{"formula": "Ru", "case": "V_Ru⁰, 36-atom cell", "xc": "DFT-PBEsol", "mean outward displacement of first-shell atoms from the defect site [angstrom]": -0.003, "maximum displacement of a host atom from its unrelaxed position [angstrom]": 0.024}